Calculated properties

polar orthorhombic (Pca2_1) ZrO<sub>2</sub>, Ge on 6.25% of cation sites, uncompensated O vacancies on 3.12% of O sites, stress-free, one quasi-random Zr30Ge2O62 cell, single domain, axis 1 the long one and 3 along the polarization as counted from fluorite; r2SCAN (remark: not checked against measurements; functionals disagree widely); e33 -1.49 C/m²
wurtzite Al0.75Sc0.25N with In on 2.08% of the cation sites, stress-free, one quasi-random Al35Sc12InN48 cell, single domain; LDA (remark: not checked against measurements); e33 2.38 C/m²; e31 -0.76 C/m²; e15 -0.31 C/m²; clamped-film piezoelectric coefficient e<sub>31</sub>,f -2.13 C/m²
Li-Y co-doped wurtzite ZnO with 4.17% Li and 4.17% Y on the cation sites, stress-free, one quasi-random Zn44Li2Y2O48 cell, single domain; PBEsol (remark: not checked against measurements); e33 1.46 C/m²; e31 -0.67 C/m²; e15 -0.49 C/m²; clamped-film piezoelectric coefficient e<sub>31</sub>,f -1.50 C/m²
Mg-Ge co-doped wurtzite GaN with 12.5% Mg and 12.5% Ge on the cation sites, stress-free, one quasi-random Ga36Mg6Ge6N48 cell, single domain; PBEsol (remark: not checked against measurements); e33 0.83 C/m²; e31 -0.43 C/m²; e15 -0.30 C/m²; clamped-film piezoelectric coefficient e<sub>31</sub>,f -0.65 C/m²
wurtzite AlN doped with 8.33% Lu on the cation sites, (0001) film at +1% biaxial strain, one quasi-random Al44Lu4N48 cell, single domain; PBEsol (remark: not checked against measurements); e33 2.02 C/m²; e31 -0.64 C/m²; e15 -0.26 C/m²; clamped-film piezoelectric coefficient e<sub>31</sub>,f -1.47 C/m²
vacancy-compensated Ba-doped Pca2₁ HfO<sub>2</sub>, Ba on 3.12% of cation sites and vacancies on 1.56% of O sites, (111) film at -2% biaxial strain, one quasi-random Hf31BaO63 cell, single domain, axis 1 the long one and 3 along the polarization as counted from fluorite; r2SCAN (remark: not checked against measurements); e33 -1.66 C/m²; e31 -1.43 C/m²; e32 -1.74 C/m²; e15 -0.20 C/m²; e24 0.61 C/m²
wurtzite-phase ZnO, (0001) film at 0% biaxial strain, single domain; r2SCAN (remark: not checked against measurements); e33 1.26 C/m²; e31 -0.64 C/m²; e15 -0.50 C/m²; clamped-film piezoelectric coefficient e<sub>31</sub>,f -1.28 C/m²
vacancy-compensated Ba-doped Pca2₁ Hf<sub>0.5</sub>Zr<sub>0.5</sub>O<sub>2</sub>, Ba on 6.25% of cation sites and vacancies on 3.12% of O sites, stress-free, one quasi-random Hf15Zr15Ba2O62 cell, single domain, axis 1 the long one and 3 along the polarization as counted from fluorite; LDA (remark: not checked against measurements); e33 -1.76 C/m²; e31 -1.17 C/m²; e32 -1.91 C/m²; e15 -0.19 C/m²; e24 0.55 C/m²
wurtzite GaN with In on 16.7% of the cation sites, stress-free, one quasi-random Ga40In8N48 cell, single domain; LDA (remark: not checked against measurements); e33 0.90 C/m²; e31 -0.50 C/m²; e15 -0.35 C/m²; clamped-film piezoelectric coefficient e<sub>31</sub>,f -0.75 C/m²
polar Pca2₁ phase of HfO<sub>2</sub> with 75 cat.% Zr, stress-free, one quasi-random Zr24Hf8O64 cell, single domain, axis 1 the long one and 3 along the polarization as counted from fluorite; PBEsol (remark: not checked against measurements); e33 -1.50 C/m²; e31 -1.55 C/m²; e32 -1.68 C/m²; e15 -0.25 C/m²; e24 0.76 C/m²
vacancy-compensated Ca-doped Pca2₁ ZrO<sub>2</sub>, Ca on 3.12% of cation sites and vacancies on 1.56% of O sites, (111) film at -3% biaxial strain, one quasi-random Zr31CaO63 cell, single domain, axis 1 the long one and 3 along the polarization as counted from fluorite; LDA (remark: not checked against measurements); e33 -3.49 C/m²; e31 -0.23 C/m²; e32 -2.62 C/m²; e15 0.05 C/m²; e24 0.86 C/m²
vacancy-compensated Pb-doped Pca2₁ Hf<sub>0.5</sub>Zr<sub>0.5</sub>O<sub>2</sub>, Pb on 9.38% of cation sites and vacancies on 4.69% of O sites, stress-free, one quasi-random Zr15Hf14Pb3O61 cell, single domain, axis 1 the long one and 3 along the polarization as counted from fluorite; HSE06 (remark: not checked against measurements); e33 -1.67 C/m²; e31 -1.88 C/m²; e32 -2.48 C/m²; e15 -0.48 C/m²; e24 0.45 C/m²
Hf<sub>0.5</sub>Zr<sub>0.5</sub>O<sub>2</sub> (polar orthorhombic, No. 29) doped with Sc and Ta on 6.25% and 6.25% of the cation sites respectively, stress-free, one quasi-random Hf14Zr14Sc2Ta2O64 cell, single domain, axis 1 the long one and 3 along the polarization as counted from fluorite; HSE06 (remark: not checked against measurements); e33 -1.36 C/m²; e31 -2.14 C/m²; e32 -1.60 C/m²; e15 -0.36 C/m²; e24 0.58 C/m²
Be-Sn co-doped wurtzite AlN with 12.5% Be and 12.5% Sn on the cation sites, stress-free, one quasi-random Al36Be6Sn6N48 cell, single domain; HSE06 (remark: not checked against measurements); e33 1.55 C/m²; e31 -0.59 C/m²; e15 -0.30 C/m²; clamped-film piezoelectric coefficient e<sub>31</sub>,f -1.08 C/m²
orthorhombic Pca2_1 Hf<sub>0.5</sub>Zr<sub>0.5</sub>O<sub>2</sub> with Al and Ce on 12.5% and 6.25% of the cation sites and compensating V_O on 3.12% of the O sites, stress-free, one quasi-random Hf13Zr13Al4Ce2O62 cell, single domain, axis 1 the long one and 3 along the polarization as counted from fluorite; PBEsol (remark: not checked against measurements); e33 -2.09 C/m²; e31 -1.33 C/m²; e32 -2.24 C/m²; e15 -0.05 C/m²; e24 0.76 C/m²
wurtzite Al<sub>0.75</sub>Sc<sub>0.25</sub>N doped with 16.7% Ga on the cation sites, (0001) film at 0% biaxial strain, one quasi-random Al28Sc12Ga8N48 cell, single domain; r2SCAN (remark: not checked against measurements); e33 1.94 C/m²; e31 -0.64 C/m²; e15 -0.26 C/m²; clamped-film piezoelectric coefficient e<sub>31</sub>,f -1.57 C/m²